crystal & method & remark & φ_Bn [eV] & φ_Bp [eV] \\
\hline
In4Se3(010) (Pnnm) with a Pt(111) (Fm-3m) overlayer & r²SCAN+rVV10 with HSE06 band edges & this method failed a lab check: a barrier's change between two metals on one substrate & 0.182 & 0.441 \\
YInO3(11-20) (P63cm) with a NbAs(101) (I41md) overlayer & r²SCAN+rVV10 with HSE06 band edges & this method failed a lab check: a barrier's change between two metals on one substrate & 0.252 & 3.32 \\